At the rev-vdW-DF2 level, PbCr₂SnO₆ (#99) shows a magnetic moment per atom of 0.40 Bohr magnetons per atom.